Simulation summary

Ni7Sn2SiP2 (space group I4/mmm) by r2SCAN -> average volume of nickel atoms by Bader partitioning 11.9 Å³, average volume of tin atoms by Bader partitioning 20.5 Å³, average volume of silicon atoms by Bader partitioning 11.1 Å³, average volume of phosphorus atoms by Bader partitioning 17.6 Å³
C16H15NO2 (space group P1) by r²SCAN+rVV10 -> average volume of carbon atoms by Bader partitioning 10.3 Å³, average volume of hydrogen atoms by Bader partitioning 6.3 Å³, average volume of oxygen atoms by Bader partitioning 18.8 Å³, average volume of nitrogen atoms by Bader partitioning 13.6 Å³
copper pyroarsenate (Cu2As2O7) (space group C2/m) by r²SCAN+U -> average volume of copper atoms by Bader partitioning 9.6 Å³, average volume of arsenic atoms by Bader partitioning 7.0 Å³, average volume of oxygen atoms by Bader partitioning 13.6 Å³
IrY2P (space group Amm2) by r2SCAN -> average volume of yttrium atoms by Bader partitioning 15.0 Å³, average volume of iridium atoms by Bader partitioning 29.0 Å³, average volume of phosphorus atoms by Bader partitioning 25.1 Å³
K6EuBr8 (space group Fm-3m) by r²SCAN+rVV10 -> average volume of potassium atoms by Bader partitioning 22.1 Å³, average volume of europium atoms by Bader partitioning 21.1 Å³, average volume of bromine atoms by Bader partitioning 46.0 Å³
AgTlSeCl6 (space group P312) by r²SCAN+rVV10 -> average volume of thallium atoms by Bader partitioning 31.9 Å³, average volume of silver atoms by Bader partitioning 19.7 Å³, average volume of selenium atoms by Bader partitioning 13.7 Å³, average volume of chlorine atoms by Bader partitioning 30.9 Å³
NaTlS2O8 (space group C2/m) by r2SCAN -> average volume of sodium atoms by Bader partitioning 8.8 Å³, average volume of thallium atoms by Bader partitioning 15.1 Å³, average volume of sulfur atoms by Bader partitioning 3.6 Å³, average volume of oxygen atoms by Bader partitioning 16.0 Å³
Fr4KBr5 (space group I4/m) by r²SCAN+rVV10 -> average volume of francium atoms by Bader partitioning 45.7 Å³, average volume of potassium atoms by Bader partitioning 24.3 Å³, average volume of bromine atoms by Bader partitioning 48.7 Å³